Simulation summary

At the DFT (r2SCAN) level, trigonal GaAlBi2 (P3m1, trigonal) (+3% biaxial strain in the (0001) plane) shows a mean density of states in a window of roughly ±0.2 eV centred on EF of 0.045 states/eV per atom.